NbW₂MoS₈ in #25 / PBE+D3(BJ) / cell parameter a: 3.192 Å / b-axis lattice constant: 11.95 Å / c lattice constant: 5.530 Å
Ta₃Ge₅Si in #5, neutral Ge vacancy (next to 5 Ge and 5 Ta), supercell of 27 atoms / DFT (PBE) / average outward displacement of the defect's nearest neighbors: -0.042 Å / largest host-atom relaxation distance: 0.193 Å
tetragonal CsAuCl₃, Zn on the Au site (4-fold site), sublattice concentration 1/6 / DFT (PBE) / calculated largest gap near EF: 1.413 eV / calculated highest occupied to lowest unoccupied eigenvalue gap: 0.153 eV
C15 TaV₂ in #227, W on the Ta site, sublattice concentration 1/8 / r2SCAN meta-GGA / cell parameter a: 7.083 Å / average distance from the impurity site to the 16 nearest atoms: 2.956 Å / volume change per atom: -0.779 %
SnSiGe2 in P31m / PET-OMat-S (machine-learned potential) / cell volume per atom: 25.9 A^3/atom
In₆AlGaN₈ in #8 / DFT (PBEsol) (remark: doubtful: the gap is so narrow that the bands may be inverted) / harmonic average of the effective mass of holes over crystal directions: 0.108 m_e
WMoSe₃Te in #156, neutral Se antisite on the Te site, supercell size: 24 atoms, reference: pure elements / DFT (PBEsol) (remark: doubtful: it includes the strain energy of another functional's geometry) / E_f: -0.92 eV
MnFe(110) slab in #123, 6.9 Å slab / DFT-LDA (remark: doubtful) / mean density of states in a window of roughly ±0.2 eV centred on EF: 1.673 states/eV per atom
Pt₂GeSi(100) slab in #31, 3.6 Å slab / DFT (PBEsol) (remark: doubtful) / work function Φ: 4.94 eV
TaMoS₄ in #187, P on the S site (next to 3 Mo), sublattice concentration 1/16 / vdW-DF-C09 (remark: doubtful) / mean density of states in a window of roughly ±0.4 eV centred on EF: 0.436 states/eV per atom
wurtzite carborundum, P on the C site, sublattice concentration 1/24 / r2SCAN meta-GGA / cell parameter a: 3.097 Å / c lattice constant: 5.095 Å / average distance from the impurity site to the 4 nearest atoms: 2.158 Å / volume change per atom: 2.401 %
niobium hemicarbide(112̄0) slab in #164, 7.8 Å slab / SevenNet-l3i5 (machine-learned potential) / specific surface energy: 2.66 J m-2
Ta2RuCo in P4/mmm / PET-OMat-S (machine-learned potential) (remark: not the ground state) / elastic stiffness c44: 64.98 GPa
In₂Ga₃AlP₆ in #5 / GFN1-xTB (tight binding) / transverse elastic wave velocity in the polycrystal: 2.984 km s⁻¹ / Debye temperature (elastic): 347.6 K
molybdenite (moly disulfide) in #194, As on the S site, x_As = 6.25% / PBE+D3(BJ) / cell parameter a: 3.164 Å / c lattice constant: 11.90 Å / average distance from the impurity site to the 3 nearest atoms: 2.526 Å / volume change per atom: -0.435 %
zinc-blende GaSb in F-43m, (110) surface, 12.8 Å film / DFT-LDA / conduction band minimum below the vacuum level: 4.28 eV [experimental value: electron affinity = 4.06 eV (single crystal, (110) face, photoelectric threshold minus gap)]